First-principles data

When (cyclopentadienyl)tris(dimethylamido)hafnium adsorbed on amorphous MoO3 with 4.1 OH per nm² (a model of molybdenum's native oxide) (1.46 nm² cell) is calculated with r2SCAN+rVV10 (remark: an electron probably moves on adsorption; one patch of a glass that a learned potential made), the nearest-neighbor distance from the molecule's Hf to surface O is 2.00 Å, the nearest-neighbor distance from the molecule's N to surface Mo is 2.37 Å, the maximum adsorption-induced Hf–N bond stretching in the molecule is 10 % and the Q_Bader(adsorbate) is 0.94 e.
When HfCl4 adsorbed on α-cristobalite SiO2(101) surface with a single-silanol density of 4.9 nm⁻² (1.63 nm² supercell) is calculated with r2SCAN+rVV10, the nearest-neighbor distance from the molecule's Hf to surface O is 2.27 Å, the nearest-neighbor distance from the molecule's Cl to surface H is 2.17 Å, the maximum adsorption-induced Hf–Cl bond stretching in the molecule is 5 % and the Q_Bader(adsorbate) is -0.02 e.
When (cyclopentadienyl)trimethoxohafnium adsorbed on amorphous Al2O3 film surface with an areal OH density of 7.2/nm² (1.11 nm² supercell) is calculated with r2SCAN+rVV10 (remark: one patch of a glass that a learned potential made; the slab has a lower form), the nearest-neighbor distance from the molecule's Hf to surface O is 2.10 Å, the nearest-neighbor distance from the molecule's O to surface Al is 1.89 Å, the nearest-neighbor distance from the molecule's O to surface H is 1.66 Å, the maximum adsorption-induced Hf–O bond stretching in the molecule is 11 % and the Q_Bader(adsorbate) is -0.06 e.